- cesium cerium gold telluride (CsCeAuTe₃) (Cmcm, #63): r2SCAN with spin–orbit coupling spin-orbit-induced spin splitting in the valence band 0.00 meV, α (VB spin splitting) 0.00 eV Å, spin splitting of the conduction band 0.00 meV, conduction-band spin-splitting coefficient α 0.00 eV Å
- vanadium oxytrifluoride (VOF₃) (P2₁2₁2₁, #19): r2SCAN with spin–orbit coupling spin-orbit-induced spin splitting in the valence band 0.00 meV, spin splitting of the conduction band 4 meV
- lanthanum copper aluminum sulfide (La₂CuAlS₅) (Cmc2₁, #36): r2SCAN with spin–orbit coupling spin-orbit-induced spin splitting in the valence band 9 meV, α (VB spin splitting) 0.11 eV Å, spin splitting of the conduction band 0.00 meV
- La₃AuGeSe₇ (P6₃, #173): r2SCAN with spin–orbit coupling spin-orbit-induced spin splitting in the valence band 110 meV, α (VB spin splitting) 0.69 eV Å, spin splitting of the conduction band 8 meV
- BaTeSe (C2): r2SCAN with spin–orbit coupling spin-orbit-induced spin splitting in the valence band 20 meV, spin splitting of the conduction band 11 meV, conduction-band spin-splitting coefficient α 0.44 eV Å
- Cs₂PbGeBr₆ (Fm-3m, #225): r2SCAN with spin–orbit coupling spin-orbit-induced spin splitting in the valence band 0.00 meV, α (VB spin splitting) 0.00 eV Å, split-off gap in the conduction band 1.01 eV, spin splitting of the conduction band 0.00 meV, conduction-band spin-splitting coefficient α 0.00 eV Å
- magnesium mercury sulfide (MgHg₄S₅) (I-4m2, #119): r2SCAN with spin–orbit coupling spin-orbit-induced spin splitting in the valence band 4 meV, α (VB spin splitting) 0.33 eV Å, spin splitting of the conduction band 1 meV, conduction-band spin-splitting coefficient α 0.28 eV Å
- Rb4Cl3F (Cmmm): r2SCAN with spin–orbit coupling spin-orbit-induced spin splitting in the valence band 0.00 meV, α (VB spin splitting) 0.00 eV Å, spin splitting of the conduction band 0.00 meV, conduction-band spin-splitting coefficient α 0.00 eV Å
- niobium pentachloride (NbCl₅) (P2₁/c, #14): r2SCAN with spin–orbit coupling spin-orbit-induced spin splitting in the valence band 0.00 meV, α (VB spin splitting) 0.00 eV Å, spin splitting of the conduction band 0.00 meV, conduction-band spin-splitting coefficient α 0.00 eV Å
- Cs6HgCl8 (R-3): r2SCAN with spin–orbit coupling spin-orbit-induced spin splitting in the valence band 0.00 meV, α (VB spin splitting) 0.00 eV Å, spin splitting of the conduction band 0.00 meV, conduction-band spin-splitting coefficient α 0.00 eV Å
- CaYSe₂F (P4/nmm, #129): r2SCAN with spin–orbit coupling spin-orbit-induced spin splitting in the valence band 0.00 meV, α (VB spin splitting) 0.00 eV Å, spin splitting of the conduction band 0.00 meV, conduction-band spin-splitting coefficient α 0.00 eV Å
- PaNH₂ (Pmmn, #59): r2SCAN with spin–orbit coupling spin-orbit-induced spin splitting in the valence band 0.00 meV, α (VB spin splitting) 0.00 eV Å, spin splitting of the conduction band 0.00 meV, conduction-band spin-splitting coefficient α 0.00 eV Å